First-principles data

the gas-phase insertion TiCpCl3 + SiF2 → Ti(SiClF2)CpCl2 was studied in transition-state theory with Eckart tunneling on ωB97M-V//ωB97X-D3(BJ) (remark: this method missed its lab check on rates; overstated, as the saddle lies below the reactants; may be far slower at low pressure), where its log10(k∞/cm³ molecule⁻¹ s⁻¹) at 100 °C equals -16.5, its log10(k∞/cm³ molecule⁻¹ s⁻¹) at 200 °C equals -16.4, its log10(k∞/cm³ molecule⁻¹ s⁻¹) at 300 °C equals -16.2 and its log10(k∞/cm³ molecule⁻¹ s⁻¹) at 400 °C equals -16.1.

Molybdenum atoms randomly occupying iridium lattice sites in Ir in #225 (12.0 per 100 lattice sites, atoms at rest, averaged over directions) was studied in PBEsol + Kubo-Greenwood (remark: spin-orbit coupling, which is left out, would probably raise it), where its ρ0 equals 21.6 μΩ-cm and its ratio of residual resistivity ρ0 to defect content equals 1.8 μΩ cm per % of sites.

The band of the antisymmetric deformation of CH3 bonded to Al (4 modes per cell) at the reacting site after the step O-SiMe3* + AlMe3 → O-AlMe2* + SiMe4 (earlier: SiMe3(NMe2) binds at O-H and loses NMe2 as HNMe2) on hydroxylated (101) face of α-cristobalite SiO₂ with 4.9 OH nm⁻² present as single silanols (1.6 nm² cell) was studied in r²SCAN+rVV10 (remark: such values missed their lab check in r2SCAN+rVV10; the product may have lower forms), where its intensity-weighted mean harmonic frequency equals 1462 cm^-1 and its ν̃_harm with H replaced by ²H equals 1056 cm^-1.

Within r²SCAN+rVV10, the etch step (*Si)3CH + HF(g) + HF(g) → (*Si)3CF + HF(g) + H2(g) (HF replacing H, with a second HF as the proton's relay) on 4H-SiC(000-1), with one H on each top C atom (0.98 nm² cell) (remark: on the hexagonally stacked one of this polytype's two terraces) is found to have a length of the newly formed C–F bond in the product of 1.46 Å.

Mg on Zn's site next to W on In's site in InGaZnO4 in P2/m (Ga and Zn ordered in rows, charge +1, spin 1, on the In site with 6 O at a mean 2.19 Å, about C1 symmetry, nucleus: Mg with 5 O at 1.96 to 2.21 Å, part of the defect, 3.57 Å from the atom with the most spin) was studied in DD-PBE0 on HSE06 geometries (remark: sensitive to the k-mesh), where its ²⁵Mg quadrupolar coupling constant CQ equals 3.49 MHz and its spin density integrated over the atom's Voronoi cell equals 0.001 electrons.

Within HSE06 on r²SCAN geometries, an O atom (neighbours Ga at 1.90 Å (which has 4 O), Ga at 1.93 Å (4 O), Ga at 1.96 Å (5 O); 2.3 Å from the defect) at an O vacancy holding one H (charge +1; as H on metal; the missing O was bonded to 3 Ga; nearest metals Ga at 1.9 Å, Ga at 1.9 Å, Ga at 2.2 Å, Ga at 3.2 Å and Ga at 3.4 Å) in amorphous Ga₂O₃ (remark: such values missed their lab check; a learned potential made the glass) is found to have a ¹⁷O quadrupolar coupling constant C_Q of 5.13 MHz and an electric-field-gradient (EFG) asymmetry η of 0.26.

Ca diffusion via vacancies in Ta in #229 (on Ta's site, paired with a vacancy of Ta) was studied in PBEsol on r²SCAN geometries (remark: not checked against measurements), where its barrier to long-range 3D migration equals 1.04 eV and its E_saddle,max (solute hops) − E_min (solute–vacancy pair) equals 0.12 eV.

Within PBEsol ΔSCF on r²SCAN+rVV10 geometries, a surface Si atom (bonded to 3 N, and to F of the adsorbate; 0.3 Å below the adsorbate-free surface's top heavy atom; one of 3 alike) beside the adsorbed product of the step WF5* → WF4* + F* (earlier: WF6 dissociates at its bond to F) on bare β-Si₃N₄ (0001) surface (coverage 0.67 per nm²) (remark: its lab check passed, but had no case like this; the surface is metastable, as it has a lower form; the product may have lower forms) is found to have a Si 2p3/2 binding energy (referenced to the vacuum level of the adsorbate-free surface, calibrated to one measured line) of 107.94 eV and a Si 2p3/2 core-level shift with respect to the substrate line of 1.21 eV.

Within r²SCAN+rVV10//rev-vdW-DF2, the reaction MoO2* → MoO* + O* on Mo(110) precovered with 7.1 C per nm² (1.12 nm² cell) (remark: the same calculation in rev-vdW-DF2 missed its lab check on clean surfaces' barriers; the surface itself rearranges; the layer has a lower arrangement that the search missed; the search may have missed a lower arrangement of the layer; may include a further rebuilding of the surface) is found to have a forward barrier Ea,fwd, referenced to the adsorbed reactant of 1.45 eV.

The In-vacancy pair (In_Ga–Vac_N) in hexagonal GaN (charge 0, spin 1/2, about Cs symmetry, nucleus: Ga with 4 N at 1.93 to 1.95 Å, 3.14 Å from the atom with the most spin) was studied in DD-PBE0 on HSE06 geometries, where its ⁶⁹Ga quadrupole coupling constant equals 3.04 MHz and its spin density integrated over the atom's Voronoi cell equals 0.012 electrons.

Within r²SCAN with a full core hole, an O atom (neighbours Ga at 1.85 Å (which has 4 O), Ga at 1.87 Å (4 O), Ga at 1.91 Å (5 O); 2.41 Å from the defect) at an O vacancy (charge +2; the missing O was bonded to 1 In and 3 Ga; nearest metals Ga at 2.1 Å, Ga at 2.2 Å, Ga at 2.3 Å, In at 2.5 Å and Ga at 3.1 Å) in amorphous In-Ga-Zn oxide (In:Ga:Zn = 1:4:1) (remark: such values missed their lab check; a learned potential made the glass; includes a lasting rearrangement of the glass) is found to have an E_onset(with defect) − E_onset(without defect) for the same atom's O K-edge absorption of 0.14 eV and a ΔE_centroid (O K-edge XAS, relative to the same atom without the defect) of -0.24 eV.

Within harmonic transition-state theory on RPBE//rev-vdW-DF2, the reaction Ru(acac)2(CO)2* → Ru(acac)2(CO)* + CO* on Ru(0001) precovered with 13.2 Al per nm² (1.59 nm² cell, acac: acetylacetonate) (remark: the barrier may be far too high, as the path may not begin at the reactant's lowest pose; the surface itself rearranges; the search may have missed a lower arrangement of the layer; may be too fast, as any rise to the separated fragments isn't counted) is found to have a log10 of the reactive sticking coefficient at 300 °C of -21.1.